Calculated properties

* TiSi2 in Fddd, randomly placed Mg atoms on Ti sites, 11.9 per 100 lattice sites, or 36% of the Ti sites: DFT (PBEsol) ρ_calc 3.64 g/cm^3, volume change relative to the perfect crystal with the same number of lattice sites (uncertainty at least 0.5 percentage points) 5.4 %
* solid Co(tmeda)(C3H9SSi)2 (C3H9SSi has SMILES C[Si](C)(C)[S-]), molecular crystal in the C2/c structure, primitive cell of 6 formula units: rev-vdW-DF2 D_calc 1.242 g/cm^3, lattice repeat distance along the unique axis 14.129 angstrom
* polar orthorhombic (Pca21) Hf0.5Zr0.5O2 with Ga on 6.25% of the cation sites and P on 6.25% of the cation sites, stress-free, one quasi-random Hf14Zr14Ga2P2O64 cell: r²SCAN+rVV10 mass density ρ 7.739 g/cm^3, effective polar phonon frequency 293 cm-1
* polar orthorhombic (Pca21) ZrO2 with Y on 6.25% of the cation sites and W on 3.12% of the cation sites, stress-free, one quasi-random Zr29Y2WO64 cell: r²SCAN+rVV10 mass density ρ 6.130 g/cm^3, effective polar phonon frequency 299 cm-1
* Al in Fm-3m, randomly distributed substitutional W on Al sites, concentration of 12.0 per 100 host sites: DFT (PBEsol) ρ_calc 4.86 g/cm^3, volume change relative to the perfect crystal with the same number of lattice sites (uncertainty at least 0.5 percentage points) -3.3 %
* Ir in Fm-3m, randomly distributed substitutional Ru on Ir sites, concentration of 25.0 per 100 host sites: DFT (PBEsol) ρ_calc 20.3 g/cm^3, volume change relative to the perfect crystal with the same number of lattice sites (uncertainty at least 0.5 percentage points) -1.6 %
* tetragonal Hf0.5Zr0.5O2:Ti (P42/nmc, Ti at 12.5% of cations), εxx = εyy = -2% referred to the polar phase's (001) plane, this phase's own lowest-energy orientation, one SQS realization, Hf14Zr14Ti4O64: r²SCAN+rVV10 (remark: the tetragonal cell is distorted, and is tetragonal only on average) mass density ρ 7.823 g/cm^3, effective polar phonon frequency 254 cm-1
* Ta in Im-3m, randomly located fluorine interstitial defects (F_i), concentration of 3.0 per 100 host sites: DFT (PBEsol) ρ_calc 16.9 g/cm^3, volume change relative to the perfect crystal with the same number of lattice sites (uncertainty at least 0.5 percentage points) 1.7 %
* La,Gd-codoped t-Hf0.5Zr0.5O2 (P42/nmc) with 6.25% La and 6.25% Gd on the cation sublattice and 3.12% of O sites vacant for charge compensation, stress-free, Hf14Zr14La2Gd2O62 SQS supercell, one configuration: r²SCAN+rVV10 (remark: the tetragonal cell is distorted, and is tetragonal only on average) mass density ρ 8.156 g/cm^3, effective polar phonon frequency 222 cm-1
* monoclinic P21/c HfO2 co-doped with Y (12.5%) and W (6.25%) on the cation sublattice, stress-free, Hf26Y4W2O64 SQS supercell, one configuration: r²SCAN+rVV10 mass density ρ 9.551 g/cm^3, effective polar phonon frequency 333 cm-1
* monoclinic P21/c HfO2 co-doped with Mg (3.12%) and Ta (6.25%) on the cation sublattice, stress-free, Hf29Ta2MgO64 SQS supercell, one configuration: r²SCAN+rVV10 mass density ρ 10.045 g/cm^3, effective polar phonon frequency 343 cm-1
* monoclinic P21/c ZrO2 co-doped with Ba (3.12%) and Mo (3.12%) on the cation sublattice, stress-free, Zr30BaMoO64 SQS supercell, one configuration: r²SCAN+rVV10 mass density ρ 5.885 g/cm^3, effective polar phonon frequency 332 cm-1
* wurtzite AlN with As on 2.08% of the anion sites, stress-free, Al48N47As cell: r²SCAN+rVV10 mass density ρ 3.324 g/cm^3, effective polar phonon frequency for E ⊥ c 668 cm-1, effective polar phonon frequency along the c axis 607 cm-1
* monoclinic (P21/c) HfO2 with N on 3.12% of the anion sites and H on 3.12% of the anion sites, stress-free, Hf32O60N2H2 cell: r²SCAN+rVV10 mass density ρ 10.132 g/cm^3, effective polar phonon frequency 360 cm-1
* Al2Cu in I4/mcm, randomly distributed substitutional Si on Al sites, 4% of Al sites, equivalent to 2.9 per 100 total lattice sites: DFT (PBEsol) ρ_calc 4.52 g/cm^3, volume change relative to the perfect crystal with the same number of lattice sites (uncertainty at least 0.5 percentage points) -0.6 %
* wurtzite-structure GaN containing 8.33 at.% beryllium and 8.33 at.% hafnium relative to total cations, stress-free, Ga40Be4Hf4N48 SQS supercell, one configuration: r²SCAN+rVV10 mass density ρ 6.445 g/cm^3, effective polar phonon frequency for E ⊥ c 546 cm-1, effective polar phonon frequency along the c axis 503 cm-1
* baddeleyite-type (P21/c) ZrO2 with Sr substituting 3.12% of the cations, dopant-compensating vacancies on 1.56% of the O sites and additional uncompensated vacancies on 1.56% of the O sites, stress-free, Zr31SrO62 SQS supercell, one configuration: r²SCAN+rVV10 mass density ρ 5.772 g/cm^3, effective polar phonon frequency 345 cm-1
* solid Fe(C5H4F)2 (C5H4F has SMILES Fc1cc[cH-]c1), molecular crystal in the P21/c structure, primitive cell of 4 formula units: rev-vdW-DF2 D_calc 1.888 g/cm^3, lattice repeat distance along the unique axis 10.643 angstrom, lowest zone-center optical phonon frequency 37 cm-1
* Hf0.25Zr0.75O2:Si (6.25 cat%) in the monoclinic P21/c phase, stress-free, Zr23Hf7Si2O64 SQS supercell, one configuration: r²SCAN+rVV10 mass density ρ 6.582 g/cm^3, effective polar phonon frequency 356 cm-1
* O-deficient, Pr-doped monoclinic HfO2 (P21/c), 18.8% of cation sites holding Pr and 4.69% of O sites empty for charge neutrality, stress-free, Hf26Pr6O61 SQS supercell, one configuration: r²SCAN+rVV10 mass density ρ 9.322 g/cm^3, effective polar phonon frequency 309 cm-1
* O-deficient, K-doped monoclinic Hf0.5Zr0.5O2 (P21/c), 6.25% of cation sites holding K and 4.69% of O sites empty for charge neutrality, stress-free, Hf15Zr15K2O61 SQS supercell, one configuration: r²SCAN+rVV10 mass density ρ 7.566 g/cm^3, effective polar phonon frequency 340 cm-1
* CoAl in Pm-3m, randomly placed Al vacancies, 2.8 per 100 lattice sites, or 6% of the Al sites, begun with parallel moments: DFT (PBEsol) ρ_calc 6.31 g/cm^3, volume change relative to the perfect crystal with the same number of lattice sites (uncertainty at least 0.5 percentage points) -1.1 %
* polar orthorhombic (Pca21) Hf0.5Zr0.5O2 with La on 6.25% of the cation sites and Cl on 3.12% of the anion sites, stress-free, Hf15Zr15La2O62Cl2 SQS supercell, one configuration: r²SCAN+rVV10 mass density ρ 8.045 g/cm^3, effective polar phonon frequency 292 cm-1
* AlNi in Pm-3m, randomly distributed substitutional Ta on Al sites, defect site fraction 11.8/100 overall, 24% on Al sites, spin-polarized with FM initial guess: DFT (PBEsol) ρ_calc 8.18 g/cm^3, volume change relative to the perfect crystal with the same number of lattice sites (uncertainty at least 0.5 percentage points) 6.0 %
* Sc(C17H29)(C8H8)(s), molecular crystal, space group P21/c, Z = 4 in the primitive cell, hypothetical structure based on the Y analogue: rev-vdW-DF2 D_calc 1.196 g/cm^3, lattice repeat distance along the unique axis 21.252 angstrom
* amorphous Co35Al65, melt-quenched, begun with parallel moments: DFT (PBEsol) (remark: a learned potential made the glass) dens. 4.78 g/cm^3
* NiSi in Pnma, randomly distributed substitutional Zr on Si sites, 12% of Si sites, equivalent to 6.2 per 100 total lattice sites: DFT (PBEsol) (remark: many defects may have changed form on relaxing; a cell changed shape, which a film might not allow) ρ_calc 6.40 g/cm^3, volume change relative to the perfect crystal with the same number of lattice sites (uncertainty at least 0.5 percentage points) 3.8 %
* solid Rh(C10H16)(C5Me5) (C10H16 has SMILES CC1=C(C)C(C)C(C)=C1C), molecular crystal, space group Pbca, Z = 8: rev-vdW-DF2 D_calc 1.363 g/cm^3, smallest lattice constant 10.516 angstrom, intermediate lattice parameter 14.864 angstrom, max(a, b, c) 23.340 angstrom
* solid Cr(tBu-dad)2, molecular crystal in the P-1 structure, primitive cell of 4 formula units: rev-vdW-DF2 D_calc 1.171 g/cm^3
* polar orthorhombic (Pca21) Hf0.5Zr0.5O2 with Sc on 6.25% of the cation sites and P on 6.25% of the cation sites, stress-free, one quasi-random Hf14Zr14Sc2P2O64 cell: r²SCAN+rVV10 mass density ρ 7.707 g/cm^3, effective polar phonon frequency 296 cm-1
* solid W(C12H21N2)2(NtBu)O (C12H21N2 has SMILES Cc1c(C(C)(C)C)n[n-]c1C(C)(C)C), molecular crystal, space group P-1, 4 formula units per primitive cell, hypothetical packing copied from the Mo analogue: rev-vdW-DF2 D_calc 1.444 g/cm^3
* polar orthorhombic (Pca21) ZrO2 with 12.5% Ce on the cation sites, the dopants filling adjacent cation planes in turn, normal to the a axis, Zr28Ce4O64 supercell, cell shape and volume relaxed to zero stress: r²SCAN+rVV10 mass density ρ 6.167 g/cm^3, effective polar phonon frequency 289 cm-1